Simulation summary

Formula	Space group	System	Functional	Remark	Result
cobalt substituted for silicon at the (110) twin boundary in MnP-structured NiSi	-	1.47 solute atoms/nm²	PBEsol + Landauer transport	the same calculation in r2SCAN missed its lab check on pure metals' clean boundaries; the functionals differ widely on the added resistance; what a magnetic solute adds depends strongly on the functional; may not be converged	spin-resolved specific resistance (spin up) 2.53 fΩ m²; spin-down resistance-area product 3.14 fΩ m²
B2 ScRu	Pm-3m, cubic	structure optimized with r2SCAN	HSE06 + Boltzmann transport with a constant mean free path	the same calculation in r2SCAN missed its lab check	ordinary low-field Hall coefficient R_H at 295 K (negative for electrons) 0.629 ×10⁻¹⁰ m³/C
gas-phase dissociative electron attachment e⁻ + MoO2Cl(NEt2) → MoOCl(NEt2)⁻ + O	-	-	PBE0-D3(BJ)//ωB97X-D3(BJ)	not checked against measurements	thermochemical onset at 0 K 5.15 eV
2H-WSe2	-	Au_i	r2SCAN+rVV10 with HSE06 band edges	a lower state may be missing; spin-orbit coupling matters here, and is left out; less sure for a partly filled d or f shell; a charge may not be stable	(+/0) donor level above the valence band 1.07 eV; donor ionization energy (+/0) 0.43 eV; acceptor ionization energy (0/-) 1.18 eV; (0/-) acceptor level below the conduction band 0.32 eV
YRhB4	Pbam, orthorhombic	crystal structure from r2SCAN, cell edges c, a, b in order of increasing length	PBEsol	-	average Fermi velocity 3.98 ×10⁵ m/s
free pair of neutral potassium and chromium atoms	-	for the lowest-energy unrestricted determinant found	scalar-relativistic r2SCAN	-	mean-square total spin ⟨S²⟩ at a distance of 1.1 Å 3.76; mean-square total spin ⟨S²⟩ at a distance of 1.2 Å 3.77; mean-square total spin ⟨S²⟩ at a distance of 1.3 Å 3.78; mean-square total spin ⟨S²⟩ at a distance of 1.4 Å 3.81; mean-square total spin ⟨S²⟩ at a distance of 1.5 Å 8.78; mean-square total spin ⟨S²⟩ at a distance of 1.6 Å 8.80
amorphous Si3N4 with 4.3 F and 4.3 NH per nm²	-	inhibitor layer of (dimethylamino)trimethylsilane (bound by SiMe3(NMe2) → SiC3H9* + C2H6N*, opening a bond of the surface), 1.16 nm² cell	optB88-vdW//r2SCAN+rVV10	r2SCAN+rVV10 missed its lab check on layers' densities and losses; another form might fill its gaps; one patch of a glass that a learned potential made; the slab has a lower form; this layer may not form	saturation coverage θ_sat (filled until no sites remain or further molecules gain over 0.6 eV less than the first) 0.9 molecules per nm²
InF3 surface with (01-12) orientation	-	reaction In(CO)* + 3 F* → In vacancy + InF3(CO)(g) at a top In atom (originally bonded to 6 F), 1.17 nm² supercell	rev-vdW-DF2//r2SCAN+rVV10	not checked against measurements	E_des(etch product) 4.08 eV
α-quartz SiO2	-	V_O, spin state with total moment 1 μB for defect charge +1 and 0 μB for defect charge 0, metastable form of the defect at charge +1	HISS	one charge is never the lowest (negative U); such values missed their lab check	vertical photoluminescence energy for electron capture at charge +1 4.33 eV; vertical photoionization energy for electron emission from charge state 0 8.72 eV; vertical emission energy for radiative hole capture at charge state 0 0.25 eV; Franck-Condon photoionization energy for hole release from charge +1 4.64 eV
polar orthorhombic (Pca21) ZrO2 with Ce on 9.38% of the cation sites	-	at zero stress, single quasirandom Zr29Ce3O64 supercell without domain walls, tensor axes: 1 long axis, 3 along P (P = 0 in fluorite)	r2SCAN+rVV10	not checked against measurements	piezoelectric stress constant e33 -1.84 C m⁻²; piezoelectric stress constant e31 -1.56 C m⁻²; piezoelectric stress constant e32 -1.85 C m⁻²; piezoelectric stress constant e15 -0.19 C m⁻²; piezoelectric stress constant e24 0.74 C m⁻²
the gas-phase reaction InMe(NH2)2 → InMe(NH2) + NH2	-	-	r2SCAN-D4//PBE0-D3(BJ)	not checked against measurements	reaction enthalpy for bond cleavage at 298 K 285.4 kJ/mol
pristine (111) facet of Rh	-	ordered monolayer of the thiol C18H38S (R-SH → RS* + ½ H2, R = octadecyl), packing density 4.6 molecules/nm², 2 per supercell	optB88-vdW on rev-vdW-DF2 geometries	not checked against measurements; noisy by about 0.05 eV	work function Φ of the uncoated substrate 5.46 eV
low-density amorphous InGaZnO4 (4.75 g/cm³)	-	Zn atom (bonded to 3 O; 3.62 Å from the defect) at an O vacancy holding one H (charge +1; as H on metal; the missing O was bonded to 3 In; nearest metals In at 2.0 Å, In at 2.2 Å, In at 2.3 Å, Ga at 3.2 Å and Zn at 3.6 Å)	HSE06 on r2SCAN geometries	such values missed their lab check; a learned potential made the glass	QCC C_Q for Zn-67 51.2 MHz
gaseous S2F2⁺	-	doublet, cation of: disulfur difluoride	ωB97X-D3(BJ)	-	vibrational wavenumber in the harmonic approximation (mode 1 out of 6, lowest first) 145 1/cm; vibrational wavenumber in the harmonic approximation (mode 2 out of 6, lowest first) 246 1/cm; vibrational wavenumber in the harmonic approximation (mode 3 out of 6, lowest first) 377 1/cm; vibrational wavenumber in the harmonic approximation (mode 4 out of 6, lowest first) 574 1/cm; vibrational wavenumber in the harmonic approximation (mode 5 out of 6, lowest first) 874 1/cm; vibrational wavenumber in the harmonic approximation (mode 6 out of 6, lowest first) 923 1/cm
HCO* → CH* + O* on Ru(10-11)	-	-	optB88-vdW//rev-vdW-DF2	not checked against measurements	ΔE_rxn (species adsorbed separately) -1.26 eV
lone rhenium atom on a free-standing one-layer 1H-WS2 membrane with one missing S atom in the top face	-	-	rev-vdW-DF2 on r2SCAN+rVV10 geometries	not checked against measurements; from below, a trap on the path costs more to leave	E_b(top→bottom) through the sheet, referenced to the landing site 4.22 eV; through-layer migration barrier for an atom landing on the lower face, relative to its landing site 2.07 eV
Ga(C3H4N2)2(H2O)4³⁺ (aq)	-	octahedral, singlet, ligand bound by 2 ring N, protonated at ring N ×2; ligand, in any protonation state: pyrazole	ωB97M-V/SMD//B3LYP-D4 with 12 explicit outer waters	-	total intrinsic atomic orbital (IAO) charge on the outer waters 0.75 e
gas-phase DEA reaction CoI2 + e⁻ → CoI + I⁻	-	-	CCSD(T)//ωB97X-D3(BJ)	not checked against measurements	thermochemical onset at 0 K 0.05 eV
GaAs	F-43m, cubic	fully relaxed (111)[-1-12] shear deformation	r2SCAN	-	strain perpendicular to the slip plane at a shear strain of 21% 1.7 %; strain perpendicular to the slip plane at a shear strain of 24.5% 2.3 %; strain perpendicular to the slip plane at a shear strain of 28% 2.9 %; strain perpendicular to the slip plane at a shear strain of 31.5% 3.5 %; strain perpendicular to the slip plane at a shear strain of 35% 3.7 %
O interstitial in amorphous Ga2O3	-	at a site where it relaxes in charge state 0 to a peroxide ion, with O–Ga bonds of 1.93 and 1.96 Å on one O and 2.03 and 2.12 Å on the other	HISS	a learned potential made the glass; not checked against measurements, and a related check on crystals missed; a single hole may be bound too weakly; one site in one model; a lower form of another sort isn't counted	correlation energy U -1.23 eV
a free-standing (101) film of 12 cation layers cut from polar orthorhombic (Pca21) Hf0.5Zr0.5O2	-	polar axis c, Hf and Zr in alternate planes, with 1 × (OH⁻ added on the positive face and H⁺ added on the negative face) per 37 Å² cell	LDA on r2SCAN+rVV10 geometries	not checked against measurements; sensitive to the arrangement of H	vacuum level on the side the polarization points toward minus that on the opposite side 0.31 eV
interstitial F in amorphous In-Ga oxide (In:Ga = 1:2)	-	at a site where it rests at charge -1 as a fluoride ion, with F bonded to Ga at 2.01 Å, Ga at 2.05 Å, Fermi level at the conduction band minimum, against ½F2	r2SCAN	a learned potential made the glass; not checked against measurements; one site in one model	ΔE_f (charge -1) -3.33 eV
amorphous oxide of In and Zn in the atomic ratio 1:1	-	O atom (bonded to 3 In and 1 Zn at 1.90 to 2.32 Å), pristine, quenched model 4	r2SCAN with semicore states	such values missed their lab check; a learned potential made the glass	C_Q (e²qQ/h) of ¹⁷O -2.68 MHz
m-HfO2	-	V_O–Mg_Hf center, charge -1, spin 1/2, on the O site with 3 Hf at a mean 2.08 Å, about C1 symmetry, nucleus: Hf with 6 O at 2.04 to 2.23 Å, 3.39 Å from the atom with the most spin	DD-PBE0 on HSE06 geometries	-	Voronoi atomic spin population ρ 0.243 electrons
reaction SiCH2CHCH2(a) → CH2CHCH2(a) + Si(a) on δ-Ni2Si(100), Ni termination, b < a < c axis convention	-	-	harmonic transition-state theory on optB88-vdW//rev-vdW-DF2	the same calculation in rev-vdW-DF2 missed its lab check on barriers	log₁₀ of the forward rate constant k_f (s⁻¹) at 200 °C 3.2; log₁₀ of the forward rate constant k_f (s⁻¹) at 300 °C 5.0; log₁₀ of the forward rate constant k_f (s⁻¹) at 400 °C 6.2
W-for-Ta substitution in amorphous Ru50Ta50	-	unweighted average over sites	PBEsol on r2SCAN geometries	not checked against measurements; a learned potential made the glass; only 1 site gave a value; sites were chosen for an easy hop of the host's atom	vacancy binding energy, E_b, with a neighbouring Ta vacancy (positive if attractive) -0.02 eV
amorphous Al2O3 surface with an OH density of 7.2 nm⁻²	-	reaction [C2H3O2]* + WF6 → F* + [C2H3O2]WF5* at a full inhibitor layer of acetic acid (bound by AcOH + OH* → C2H3O2* + H2O; 5.4 per nm²), less one molecule per cell,, supercell area 1.11 nm², p_gas = 10 Pa	transition-state theory on ωB97M-V//r2SCAN+rVV10	not checked against measurements; one patch of a glass that a learned potential made; the product can fall back, so it assumes a further step that takes 1 s; the reference layer relaxed to a lower form; the slab has a lower form; with estimated vibrations	common logarithm of the net per-site reaction rate in s⁻¹ at 250 °C, competition from other reactions ignored -13.7; common logarithm of the net per-site reaction rate in s⁻¹ at 400 °C, competition from other reactions ignored -13.6; common logarithm of the net per-site reaction rate in s⁻¹ at 550 °C, competition from other reactions ignored -13.5
AlH(CH3)F(ads) → AlHF(ads) + CH3(ads) on γ-TiAl(110) with Al termination	-	-	harmonic transition-state theory on RPBE//rev-vdW-DF2	-	log₁₀ of the forward rate constant k_f (s⁻¹) at 200 °C 4.9; log₁₀ of the forward rate constant k_f (s⁻¹) at 300 °C 6.3; log₁₀ of the forward rate constant k_f (s⁻¹) at 400 °C 7.3; common logarithm of the rate constant of the back reaction in s⁻¹ per site, at 300 °C and unit coverages 9.2; log10 of the reactive sticking probability at 300 °C -0.7
Si(111) with a full layer of Br, one on each top Si atom	-	etch step (*Si)3SiBr + Br2(g) → (*Si)2SiBr2 + *SiBr (Br2 breaking the Si-Si back bond), 1.15 nm² supercell	HSE06-D3(BJ)//r2SCAN+rVV10	not checked against measurements	ΔE_ads before reaction (negative if bound) -0.25 eV
the gas-phase reaction Co(EtCp)2 + H2O → Co(EtCp)(OH) + EtCpH	-	-	ωB97M(2)//PBE0-D3(BJ)	not checked against measurements; the saddle lies below the separated products; far from the other functionals; a ground state's spin is unsure; the products need a change of spin; the barrier from the reactants' complex may be much higher	one-step activation enthalpy at 298 K relative to the separated reactants 161.9 kJ/mol
In-doped wurtzite GaN with In on 16.7% of cation sites	-	fully relaxed, single Ga40In8N48 SQS	r2SCAN+rVV10	not checked against measurements	thickness-mode electromechanical coupling coefficient kt² 2.2 %
outward diffusion of F at the Si-terminated TaSi2(10-12) surface	-	1.0 F atoms/nm², from its most stable site up to 2.15 Å deep to that on the surface	RPBE on rescaled rev-vdW-DF2 geometries	not checked against measurements; a host atom moved far off its site	energy barrier for the entire pathway, neglecting zero-point vibrational energy 0.15 eV